{"formula": "the gas-phase silylation MoOCl4 + SiH4 → MoO(SiH3)Cl3 + HCl", "xc": "transition-state theory with Eckart tunneling on PW6B95-D3(BJ)//ωB97X-D3(BJ) (ωB97X-V for some structures)", "remark": "not checked against measurements", "log10 of the high-pressure-limit rate constant (cm³ molecule⁻¹ s⁻¹) at 100 °C": -28.9, "log10 of the high-pressure-limit rate constant (cm³ molecule⁻¹ s⁻¹) at 200 °C": -25.5, "log10 of the high-pressure-limit rate constant (cm³ molecule⁻¹ s⁻¹) at 300 °C": -23.2, "log10 of the high-pressure-limit rate constant (cm³ molecule⁻¹ s⁻¹) at 400 °C": -21.6}
{"formula": "ligand-exchange pathway from RuCl2(CO)3 + BH3 to RuHCl(CO)3 + BH2Cl in the gas phase", "xc": "transition-state theory with Eckart tunneling on ωB97M-V//ωB97X-D3(BJ)", "remark": "not checked against measurements; in ωB97M-V at 300 °C it's limited by collisions, so only an upper bound; overstated, as the saddle lies below the reactants", "log10 of the high-pressure-limit rate constant (cm³ molecule⁻¹ s⁻¹) at 100 °C": -9.2, "log10 of the high-pressure-limit rate constant (cm³ molecule⁻¹ s⁻¹) at 200 °C": -9.2, "log10 of the high-pressure-limit rate constant (cm³ molecule⁻¹ s⁻¹) at 300 °C": -9.1, "log10 of the high-pressure-limit rate constant (cm³ molecule⁻¹ s⁻¹) at 400 °C": -9.1}